Computed values

HSE06 hybrid DFT run on WTiC in P-3m1, trigonal finished: atomic volume = 12.4 A^3/atom
PET-OMAD-S (machine-learned potential) run on ordered In0.8Ga0.2P0.2Sb0.8 in R3m, rhombohedral finished: bulk modulus = 45 GPa
rVV10 run on TiSe2 in P63mc, hexagonal, (0001)-plane biaxial strain: -0.8% finished: mean density of states in a window of roughly ±0.2 eV centred on E_F = 0.351 states/eV per atom, E(ε) − E(0) = 1.272 meV/atom, direction-averaged in-plane stress σ_ip (positive for tension) = -0.973 GPa
PET-OMat-S (machine-learned potential) run on ordered Mg0.5Cd1.5Pd in P6/mmm, hexagonal, lattice fixed to that of MgPd2Zn3 finished: lowest optical phonon frequency at Γ (imaginary shown as negative) = -107.4 cm^-1
GGA-PBEsol run on Rb2NaP in P63/mmc, hexagonal, (0001)-plane biaxial strain: +1.5% (remark: without LO-TO splitting) finished: top zone-centre optical mode = 168 cm^-1
vdW-DF-cx run on ordered Mg0.5Zn0.5S in P3m1, trigonal, under uniaxial strain of +2% in the [1-100] direction finished: theoretical min. direct gap = 2.429 eV
r²SCAN+rVV10 run on ordered Ba0.5Sr0.5AuGaSn2 in Amm2, orthorhombic (remark: doubtful) finished: mean density of states in a window of roughly ±0.2 eV centred on E_F = 0.344 states/eV per atom
GGA-PBEsol run on Pd3Cu5 in Cmmm, orthorhombic, under uniaxial strain of +2.4% in the [001] direction finished: atomic volume = 12.7 A^3/atom